First-principles data

At the PBEsol on HSE06 geometries level, Mn incorporated on the Hf sublattice in HfZrO4 (space group Pc, No. 7) (polar orthorhombic phase, Hf and Zr in alternate (001) planes, charge +1, spin 2, about C1 symmetry, nucleus: Zr with 7 O at 2.02 to 2.33 Å, 3.28 Å from the atom with the most spin) (remark: a state with opposed spins is lower; the ground state is unsure) shows a Voronoi spin population of the atom of 0.006 electrons.
At the r²SCAN-D4/SMD//B3LYP-D4 level, aqueous-phase rupture of the Sn–O linkage by HF in a tin-oxo photoresist modeled as the cluster Sn(CH3)2(OH)-OSn(OH)2CH3 (3 extra explicit H2O, [etchant] = 1 M, incoming ligand coordinates to the metal first) (remark: this method missed its lab check; the change with temperature is unreliable; the metal has fewer neighbors than in many solids, so may react far more easily than its film; the metal may hold too few waters; ωB97M-V's barriers on metals are below measured ones; forms with a further bridge, which can be much lower, were left out) shows a log10 of the Eyring rate constant per bond (s⁻¹) at 80 °C and 1 M etchant of 8.3.
At the HSE06 on r²SCAN geometries level, heavily doped AlSb (F-43m) with 3.12% substitution of Sb by Ge ([Ge] = 5.4×10²⁰ cm⁻³) (neutral dopants in a periodic supercell, lattice constants fixed at the undoped r2SCAN+rVV10 values, without SOC) (remark: not checked against measurements) shows an energy of the L-point electron valley measured from the conduction-band edge, without doping of 0.191 eV, a change in L-valley energy upon doping, measured from the conduction band edge of -0.007 eV, an Ec(Γ) − E_CBM in the undoped host of 0.527 eV and a change with doping in the energy of the zone-centre valley relative to the conduction band edge of -0.023 eV.
According to PBEsol on rescaled r²SCAN geometries, a freestanding (100) thin film (t = 0.85 nm) of Mo2N (space group I41/amd, No. 141) (at 300 K, for charge transport in the [001] direction in a slab of 4 atomic planes) (remark: not checked against measurements) has a ballistic electrical conductance per unit width with a rigid -0.2 eV shift of the Fermi level of 5.35 G₀/nm, a ballistic electrical conductance per unit width with a rigid -0.1 eV shift of the Fermi level of 4.54 G₀/nm, a ballistic electrical conductance per unit width with a rigid +0.1 eV shift of the Fermi level of 4.80 G₀/nm and a ballistic electrical conductance per unit width with a rigid +0.2 eV shift of the Fermi level of 6.10 G₀/nm.
According to harmonic transition-state theory on r²SCAN+rVV10//rev-vdW-DF2, the reaction AlClF* → AlF* + Cl* on Al-terminated NiAl(100) (remark: the same calculation in rev-vdW-DF2 missed its lab check on barriers) has a log10 k_fwd (s⁻¹) at 200 °C of 8.6, a log10 k_fwd (s⁻¹) at 300 °C of 9.3, a log10 k_fwd (s⁻¹) at 400 °C of 9.9 and a base-10 logarithm of the per-site reverse rate constant in s⁻¹ at 300 °C and unit coverages of 5.8.
At the DFT (PBEsol) level, Er-doped polar orthorhombic ZrO2 (Pca2₁) with Er on 6.25% of cation sites and charge-compensating vacancies on 1.56% of O sites (lattice-matched to the polar phase's (111) plane under -2% biaxial strain, own minimum-energy orientation, cation disorder from a single Zr30Er2O63 SQS) (remark: not checked against measurements) shows a total energy difference with respect to the Pca2_1 ferroelectric film of -0.7 meV per formula unit.
At the HSE06+D3(BJ) level, an intact Hf–O bond near the interface of non-crystalline HfO2 on a monolayer of MoS2 (2.1 Å into the amorphous HfO2 from interface 1, total charge 0, reaction: Hf-O + HF → Hf-F + H-O) (remark: one path at one site in one model; a doubtful saddle; no saddle lies above both ends; not checked against measurements) shows an apparent reaction barrier measured from the isolated neutral site and gaseous HF of 0.27 eV.
According to r²SCAN on HSE06 geometries, the Cl–Ca complex (Cl_O–Ca_Al) in alpha-Al2O3 (space group R-3c, No. 167) (charge +1, spin 1/2, about C1 symmetry, nucleus: Al with 6 O at 1.80 to 2.04 Å, 2.01 Å from the atom with the most spin) has a ²⁷Al nuclear quadrupole coupling constant (NQCC) of 5.34 MHz and a Voronoi spin population of the atom of -0.006 electrons.
At the LAK on r²SCAN geometries level, a Zn atom (bonded to 3 O; to 4 O without the defect; 3.16 Å from the defect) at an O vacancy holding two H (charge 0; as two H on metals; the missing O was bonded to 4 Zn; nearest metals Zn at 1.7 Å, Zn at 2.0 Å, Zn at 2.5 Å, Zn at 3.1 Å and Zn at 3.4 Å) in amorphous In-Zn oxide (In:Zn = 1:3) (remark: such values missed their lab check; a learned potential made the glass; includes a lasting rearrangement of the glass) shows a ⁶⁷Zn NMR quadrupolar coupling parameter C_Q of 53.8 MHz.
At the binary-encounter-Bethe (BEB) theory on G0W0 levels//ωB97X-D3(BJ) level, gaseous GaMe2(NSi2H6) (name: (disilylamido)dimethylgallium) (remark: not checked against measurements) shows an electron-impact TICS at 70 eV of 20.3 Å², an electron-impact TICS at 100 eV of 19.4 Å², an electron-impact TICS at 200 eV of 15.2 Å², an electron-impact TICS at 500 eV of 8.97 Å² and an electron-impact TICS at 1000 eV of 5.50 Å².
At the r²SCAN+rVV10 level, the hydroxylated (111) surface of bixbyite Y2O3 with 3.1 bridging OH groups per nm², following adsorption of 4.1 HCl per nm² (1.94 nm² surface cell) (remark: a rebuilt layer, which a real surface needn't reach; from a provisional projection) shows an arithmetic mean of the Cl-Y ICOHP over added Cl atoms bonded to 3 Y of -2.10 eV and an average covalent bond order ICOBI between Cl and Y for newly added Cl bonded to 3 Y of 0.30.
At the r²SCAN+rVV10//rev-vdW-DF2 level, SiF3CH3* → SiF2CH3* + F* on Si-terminated HfSi(210) (b < c < a) (remark: the same calculation in rev-vdW-DF2 missed its lab check; DFT didn't follow the whole path) shows a barrier height from the adsorbed reactant to the transition state of 0.52 eV and a transition-state energy relative to the gas-phase reactant of -0.17 eV.
At the r²SCAN+rVV10 level, a Mo atom (in ClMoO2; bonded to 2 O and Cl, and to Ni of the surface) of reacted MoO2Cl2 (split into ClMoO2 (on Ni) and Cl (on Ni)) on bare Ni(111) (coverage 1.20 per nm²) (remark: other products may be lower) shows a minimum Mo–O bond length of 1.75 Å, a length of the longest molybdenum–oxygen bond of 1.80 Å, a r(Mo-Cl) of 2.27 Å, a length of the Mo-Ni bond to the substrate of 2.24 Å and a z coordinate relative to the highest non-hydrogen atom of the slab without adsorbate of 2.0 Å.
According to DFT (PBEsol), the band of the O-H stretch of OH bonded to Hf (the highest in wavenumber of 3 such; one mode per cell) at the reacting site before the step Hf-O-H* + Ti(OMe)4 → Hf-O-Ti(OMe)3* + MeOH (earlier: HfCl4 binds at O-H and loses Cl as HCl, then H2O replaces the grafted group's Cl with OH, releasing HCl (three times)) on alpha-cristobalite SiO2 (101) surface carrying 4.9 × 10¹⁴ single silanols/cm² (cell area 1.6 nm²) (remark: not checked against measurements; rough, from few k-points) has an infrared band strength per cell, summed over the two in-plane axes of 76 km/mol.
According to DFT (r2SCAN), a Zn atom (bonded to 4 O; 3.25 Å from the defect) at an O vacancy holding one H (charge -1; as H on metal; the missing O was bonded to 1 In, 1 Ga and 1 Zn; nearest metals Ga at 1.6 Å, In at 1.9 Å, Zn at 1.9 Å, Ga at 3.2 Å and In at 3.5 Å) in amorphous InGaZnO4 (cooled at 3 K/ps) (remark: not checked against measurements; a learned potential made the glass; metals trap two of the electrons, and in HSE06 such forms are almost never as stable as charge +1; includes a lasting rearrangement of the glass; without the cell's charged background, about 0.2 eV higher per unit of positive charge; with the core hole its sign may differ) has a Zn 1s XPS binding energy shift (initial-state approximation) referenced to the mean of all Zn sites in the defect-free film of 0.17 eV and a Zn 1s binding energy shift in the initial-state approximation, relative to the same atom without the defect of -0.03 eV.
According to optB88-vdW//rev-vdW-DF2, CHOH adsorbate on Ru(0001) predosed with 1.3 dmpd per square nanometre (1.59 nm² cell, dmpd: 2,4-dimethylpentadienyl) (remark: the same calculation in rev-vdW-DF2 missed its lab check on clean surfaces; an adsorbed state may be short-lived) has an E_f [CH4(g)/H2O(g)/H2(g) reference] of 1.34 eV.